compound	symmetry	case	method	result
yttrium monoselenide	F-43m	-	SCAN	DOS within ~0.2 eV of EF 0.536 states/eV per atom; avg. Fermi velocity vF 5.671 10⁵ m/s; total energy with respect to the NaCl-type structure 414.3 meV atom⁻¹
Sr3PtIn3Sn2	P-62m	+0.5% axial strain in the [0001] direction	revTPSS	DOS within ~0.2 eV of EF 0.380 states/eV per atom
Al4SbAs3	Amm2	-	WC	conduction-band effective mass 0.13 m_e
SrMgTi2N4	P4mm	-	DFT-PBEsol	volume 13.3 Å³/atom